Computed values

Task: estimate the HSE06 result for a technetium-for-zirconium substitution in monoclinic O2Zr (charge +2, spin 1/2, about C1 symmetry, nucleus: Zr with 7 O at 2.04 to 2.27 Å, 3.44 Å from the atom with the most spin) (remark: hardly checked against measurements for such a metal; the isotropic part is numerically unsure by about 3 MHz; the isotropic part lacks core polarization).
Answer: isotropic ⁹¹Zr hyperfine coupling a -14.1 MHz

Task: estimate the PBEsol on HSE06 geometries result for a gallium–tungsten defect pair (Ga_Hf–W_Hf) in ordered Hf0.5Zr0.5O2 in Pc (polar orthorhombic phase, Hf and Zr in alternate (001) planes, charge -1, spin 1, about C1 symmetry, nucleus: Zr with 7 O at 2.02 to 2.31 Å, 3.41 Å from the atom with the most spin) (remark: hardly checked against measurements for such a metal; the isotropic part is numerically unsure by about 3 MHz; the isotropic part lacks core polarization).
Answer: isotropic ⁹¹Zr hyperfine coupling a -6.27 MHz